With DFT-r2SCAN, we obtain for a Si dangling bond (backed by three Si, a centre of the Pb family) near the interface of SiO2 on strained Si0.75Ge0.25(110), lattice-matched in-plane to Si (0.9 Å into the Si0.75Ge0.25 from interface 1, total charge 0, reaction: Si-H → bare Si + H on a nearby anion) (remark: one path at one site in one model; the same calculation in HSE06 missed its lab check) an ETS − EIS of 2.04 eV.
With DFT-HSE06, we obtain for a dangling-bond C adatom (hollow site, Si3 backbonds) near SiO2/4H-SiC on the polar faces, model 3 (0.5 Å into the amorphous SiO2 from interface 1, the Si face, (0001), of 4H-SiC against SiO2, total charge 0, reaction: C-H → H in one of that atom's back bonds) (remark: one path at one site in one model; this method missed its lab check) an ETS − EIS of 4.04 eV, a reverse energy barrier of 0.28 eV and a reaction energy of 3.76 eV.
With DFT-HSE06, we obtain for a regular Si-Si bond near the SiO2/Si(001) interface (model 2) (1.9 Å into the Si from interface 1, total charge 0, reaction: Si-Si + HCl → Si-Cl + H-Si) (remark: one path at one site in one model; not checked against measurements) an ETS − EIS of 0.92 eV, a reverse energy barrier of 1.51 eV and a reaction energy of -0.59 eV.
Calculations on an O vacancy in the near-interface region of SiO2 on polar-face GaN (1.2 Å into the amorphous SiO2 from interface 1, the Ga face, (0001), of GaN against SiO2, total charge 0, reaction: the O vacancy + H2 → 2 H on its cations) with RPBE (remark: one path at one site in one model; more than one step, with one saddle converged; not checked against measurements) yield an ETS − EIS of 1.76 eV and a reverse energy barrier of 2.12 eV.